Task: estimate the HSE06+D3(BJ) result for trigonal Hf4SnS3Se7 (P3m1, no. 156).
Answer: formation energy -1.4 eV per atom

Q: What does OFR2 give for cubic Ca4Ag16Bi3Sb (P-43m, no. 215)?
A: The formation energy is -0.2 eV per atom.

Q: What does PBEsol give for rhombohedral Fe4PtNi3 (R3m, no. 160)?
A: The formation energy is 0.1 eV per atom.

Q: What does vdW-DF-cx give for orthorhombic TiPt4 (Imma, no. 74) (remark: doubtful: it includes the strain energy of another functional's geometry)?
A: The formation energy is -0.7 eV per atom.

Q: What does r2SCAN+SOC give for orthorhombic La3Cu (Pnma, no. 62)?
A: The formation energy is -0.1 eV per atom.

Task: estimate the LDA result for hexagonal Ta3W4N7 (P-6m2, no. 187) (remark: doubtful: it includes the strain energy of another functional's geometry).
Answer: formation energy -0.9 eV per atom

Task: estimate the vdW-DF3-opt1 result for tetragonal MoIr3Al2 (P4/mmm, no. 123) (remark: doubtful: it includes the strain energy of another functional's geometry).
Answer: formation energy -0.7 eV per atom

Q: What does PBEsol give for tetragonal Fe7PtNi6 (P4/mmm, no. 123)?
A: The formation energy is 0.0 eV per atom.

Q: What does LDA give for CdSnZnO3 (P21/m) (remark: doubtful: it includes the strain energy of another functional's geometry)?
A: The formation energy is -1.5 eV per atom.

Task: estimate the BEEF-vdW result for orthorhombic SnTe5 (Cmcm, no. 63) (remark: doubtful: it includes the strain energy of another functional's geometry).
Answer: formation energy 0.1 eV per atom

Q: What does r2SCAN+D3(BJ) give for monoclinic SnPt2O6 (C2/m, no. 12)?
A: The formation energy is -1.0 eV per atom.

Q: What does r2SCAN+D3(BJ) give for orthorhombic HfPt3Pd4 (Immm, no. 71)?
A: The formation energy is -0.6 eV per atom.

Task: estimate the optB88-vdW result for monoclinic HfTaSe2Te2 (P2/m, no. 10) (remark: doubtful: it includes the strain energy of another functional's geometry).
Answer: formation energy -0.9 eV per atom

Task: estimate the PET-OMat-S (machine-learned potential) result for Nb4Pd3PtGe4 (Pm).
Answer: formation energy -0.5 eV per atom

Task: estimate the r2SCAN result for La8P4Se3 (C2/m).
Answer: formation energy -1.9 eV per atom

Q: What does HSE06 give for trigonal In2SnSiO6 (P31m, no. 157)?
A: The formation energy is -1.8 eV per atom.

Q: What does PET-OMat-S (machine-learned potential) give for rhombohedral Hf6InN (R-3, no. 148)?
A: The formation energy is -0.5 eV per atom.

Q: What does r2SCAN give for triclinic W6Mo3Cr3C7N5 (P1, no. 1) (remark: doubtful: the cells may be in different spin or electronic states, so their differences needn't come from the stated change)?
A: The formation energy is -0.2 eV per atom.

Task: estimate the HSE06 result for monoclinic CuAlSeS (Cc, no. 9) (remark: doubtful: it includes the strain energy of another functional's geometry).
Answer: formation energy -0.9 eV per atom

Task: estimate the HSE06 result for monoclinic Ti3V2N4 (C2/m, no. 12) (remark: doubtful: it includes the strain energy of another functional's geometry).
Answer: formation energy -1.6 eV per atom

Q: What does r2SCAN give for InAlGa2P3Sb (Pm)?
A: The formation energy is -0.4 eV per atom.

Task: estimate the rVV10 result for BiSb3Se4Cl4 (Cm).
Answer: formation energy -0.6 eV per atom

Task: estimate the PBEsol result for Sc6GeTe5 (C2/m).
Answer: formation energy -1.2 eV per atom

Q: What does PBEsol give for Pd5Zn2Al (I4/mmm)?
A: The formation energy is -0.6 eV per atom.